Compound	Theory	Remark	Result
Σ21 (541)[-111] symmetric tilt grain boundary in CsCl-type RuAl	RPBE	not checked against measurements	work of separation, W_sep 3.02 J/m²
a-In-Sn-Zn-O with an In:Sn:Zn atomic ratio of 1:1:1	HSE06	a learned potential made the glass; not checked against measurements	conduction band minimum (CBM) composition, In part 19 %; conduction band minimum (CBM) composition, Sn part 16 %; conduction band minimum (CBM) composition, Zn part 12 %; conduction band minimum (CBM) composition, O part 52 %